According to HSE06 on r2SCAN geometries, a Zn atom (bonded to 4 O and 1 H; to 5 O without the defect; 2.17 Å from the defect) at an O vacancy holding one H (charge -1; as H on metal; the missing O was bonded to 1 In and 2 Zn; nearest metals Zn at 1.2 Å, In at 1.8 Å, Zn at 2.0 Å, Zn at 3.2 Å and Zn at 3.3 Å) in amorphous mixed oxide of indium, gallium and zinc in the atomic proportions 2:1:3 (remark: such values missed their lab check; a learned potential made the glass; it may ionize in a larger cell; metals trap two of the electrons, and in HSE06 such forms are almost never as stable as charge +1) has a ⁶⁷Zn quadrupole coupling constant (C_Q) of 11.1 MHz.